compound & case & theory & remark & s-orbital spin population in the atom's PAW sphere [electrons] & p-orbital spin population in the atom's PAW sphere [electrons] & d-orbital spin population in the atom's PAW sphere [electrons] \\
\hline
underdense amorphous InGaZnO$_{4}$ of density 5.53 g/cm³ & Zn atom (neighbours O at 1.85, 1.96, 1.99 and 2.04 Å; nearest metal In at 3.08 Å; 3.91 Å from the defect) at interstitial H (charge 0; as H on metal; nearest metals Zn at 1.7 Å, Zn at 1.7 Å, Ga at 3.0 Å, Zn at 3.3 Å and In at 3.4 Å) & r2SCAN meta-GGA & a learned potential made the glass; the structure isn't a minimum in HSE06; this form is never the stable one in HSE06 & 0.003 & 0.004 & 0.011 \\